Calculated properties

a fit to the RPA's screening (on r²SCAN's bands) run on Nd2MgSnO6 in P21/c finished: inverse range of the screening = 1.41 Å⁻¹
r²SCAN+rVV10 run on Ga5P3Se3 in No. 7 finished: bulk modulus = 62 GPa
r2SCAN run on Cs3AuSi4 in No. 59 finished: electronic permittivity by r2SCAN = 7.70
Boltzmann equation in r²SCAN+U+rVV10, with Zn's mass set to 24.3 run on ZnCo2O4 in No. 227, temperature: 300, mass of: Zn, mass: 24.3 finished: mean lattice thermal conductivity at 300 K by the Boltzmann equation in r2SCAN+U, with one element's mass changed = 91.83 W/(m K), lattice thermal conductivity in its best direction at 300 K by the Boltzmann equation in r2SCAN+U, with one element's mass changed = 91.83 W/(m K), lattice thermal conductivity in its worst direction at 300 K by the Boltzmann equation in r2SCAN+U, with one element's mass changed = 91.83 W/(m K), ratio of the best direction's lattice thermal conductivity to the worst's at 300 K by the Boltzmann equation in r2SCAN+U, with one element's mass changed = 1.00, mean lattice thermal conductivity with one isotope of each element at 300 K by the Boltzmann equation in r2SCAN+U, with one element's mass changed = 92.81 W/(m K), mean width of the phonons, as a share of their frequency, at 300 K by the Boltzmann equation in r2SCAN+U, with one element's mass changed = 0.40 %
r²SCAN+rVV10 run on BaSe2 in I4/mcm finished: density = 5.25 g/cm³, energy above competing phases = 12 meV/atom, cohesive energy = 4.17 eV/atom [experimental value: BaSe2 (ThC2 type, C2/c): density = 4.94 g/cm³ (X-ray diffraction)]
r2SCAN run on Al3Zr10N16 in No. 166 finished: width of the clear window above the lowest plasmon = 0.44 eV, width of the hyperbolic range of photon energy = 0.12 eV, chroma C* = 5, lightness L* = 57, redness a* = 2, yellowness b* = -4
HSE06 run on ordered Hg0.25Cd0.5Zn0.25Sb in No. 4 finished: calculated least direct gap = 0.68 eV, density = 7.19 g/cm³, energy above competing phases = 28 meV/atom
phonons alone in r²SCAN, at 300 K run on Na3CaLaN in No. 156, spin-orbit: if heavy finished: phonon-limited resistivity at 300 K in r2SCAN, with any correction for spin-orbit coupling = 60.72 μΩ cm, mean free path of electrons at 300 K in r2SCAN, with any correction for spin-orbit coupling = 5.6 nm